DFT results

## Tc3CoGe4 [R3, no. 146]
r²SCAN results
calculated band gap: 0.0 eV